Calculated properties

We ran PBEsol on ZnTlInSnP4 (space group I-4) and found that its bulk modulus B0 is 66 GPa.